OH-terminated α-cristobalite SiO$_2$(101) with 4.9 single Si-OH groups per nm², band of the antisymmetric Si-O stretch of O bonded to two Si (one mode per cell) at the reacting site before the step O-SiMe3* + Sn(NMe2)4 → O-Sn(NMe2)3* + SiMe3(NMe2) (earlier: SiMe3(NMe2) binds at O-H and loses NMe2 as HNMe2), simulation cell of 1.6 nm²; PBEsol; mean length of the stretching bonds 1.637 Å